DFT results

With HSE06, we obtain for a freestanding sheet of As₄Se₅S a calculated energy band gap of 2.7 eV.
Calculations on the (110) surface of SrCa2F6 in Immm (9.8 Å film) with PBE yield a calculated energy band gap of 6.4 eV.